Calculated properties

A (110) slab of Ti4Rh5Al [P4/mmm] (4.1 Å thick layer) was studied in r2SCAN meta-GGA, where its specific surface energy equals 2.05 J/m².
The (110) surface of V5Cr4Zn [P4/mmm] (8.2 Å film) was studied in DFT (PBEsol), where its specific surface energy equals 2.93 J/m².
Within SevenNet-0 (machine-learned potential), a (010) slab of cotunnite hafnia (4.9 Å thick layer) is found to have a specific surface energy of 0.72 J/m².
A (100) slab of ordered Ga0.5Al0.5Sb [Pmn21] (8.7 Å thick layer) was studied in MS1 (remark: doubtful: it includes the strain energy of another functional's geometry), where its specific surface energy equals 0.54 J/m².
A (101) slab of Ta3Mo2Fe [P4/mmm] (9.0 Å thick layer) was studied in DFT (PBEsol), where its specific surface energy equals 3.24 J/m².
Within HISS, a (010) slab of Pt4Pd3 [Immm] (7.8 Å thick layer) (remark: doubtful: it includes the strain energy of another functional's geometry) is found to have a specific surface energy of 1.79 J/m².
A (10-10) slab of Ba2PtCuZn6 [R-3m] (7.6 Å thick layer) was studied in r2SCAN+SOC (remark: doubtful: it includes the strain energy of another functional's geometry), where its specific surface energy equals 0.86 J/m².
A (100) slab of TaWMo2 [Immm] (11.1 Å thick layer) was studied in TM (remark: doubtful: it includes the strain energy of another functional's geometry), where its specific surface energy equals 4.13 J/m².
The (101) surface of ThCuPO [P4/nmm] (10.5 Å film) was studied in HSE06 hybrid DFT (remark: doubtful: it includes the strain energy of another functional's geometry), where its specific surface energy equals 1.41 J/m².
A (11-20) slab of PdAuNiSn2 [P3m1] (6.6 Å thick layer) was studied in DFT-LDA (remark: doubtful: it includes the strain energy of another functional's geometry), where its specific surface energy equals 1.24 J/m².
Within PBEsol+D3, a (100) slab of MgCu2GeSe4 [I-42m] (11.4 Å thick layer) (remark: doubtful: it includes the strain energy of another functional's geometry) is found to have a specific surface energy of 1.09 J/m².
A (11-20) slab of KAsSeO6 [P312] (7.3 Å thick layer) was studied in SevenNet-0 (machine-learned potential), where its specific surface energy equals 0.41 J/m².